First-principles data

Pb2ZrTiO6 (R3m) by DFT-HSE06 → computed energy band gap 3.90 eV
barium diselenide (C222₁), temperature: 600, bands: hse06, carriers: electrons, doping: 19 by r2SCAN's bands fitted to HSE06's (with spin-orbit coupling) → HSE06+SOC band gap of the bands used 1.58 eV